We ran r2SCAN+rVV10 on ordered Na₂Se₀.₅S₀.₅ [I4₁/amd] and found that its nearest neighbours (Na–S) is 2.83 Å and its nearest neighbours (Na–Se) is 2.90 Å. We ran r2SCAN+rVV10 on Ba₄Sn₂Bi₅ [P2/m] and found that its nearest neighbours (Sn–Sn) is 2.85 Å, its nearest neighbours (Sn–Bi) is 3.05 Å, its nearest neighbours (Bi–Bi) is 3.26 Å and its nearest neighbours (Ba–Bi) is 3.55 Å. We ran r2SCAN+rVV10 on Fr₂EuCl₄ [I4/mmm] and found that its nearest neighbours (Eu–Cl) is 2.78 Å and its nearest neighbours (Fr–Cl) is 3.46 Å. We ran r2SCAN+rVV10 on Rb2HfBr4F2 [C2/m] and found that its nearest neighbours (Hf–F) is 1.97 Å, its nearest neighbours (Hf–Br) is 2.63 Å and its nearest neighbours (Rb–F) is 2.86 Å. When C₈H₁₃F₂N₃O₃S [P2₁] is calculated with r2SCAN+rVV10, the nearest neighbours (C–S) is 1.80 Å. When KAg₂PSe₃S [Cm] is calculated with r2SCAN+rVV10, the nearest neighbours (P–S) is 2.05 Å, the nearest neighbours (P–Se) is 2.22 Å, the nearest neighbours (Ag–S) is 2.58 Å and the nearest neighbours (K–S) is 3.25 Å. We ran r2SCAN+rVV10 on MnZrTe₄ [P2/m] and found that its nearest neighbours (Mn–Te) is 2.74 Å and its nearest neighbours (Zr–Te) is 2.87 Å. When Mg₂HfZn₃ [P4/mmm] is calculated with r²SCAN, the nearest neighbours (Mg–Zn) is 2.80 Å and the nearest neighbours (Hf–Zn) is 2.86 Å.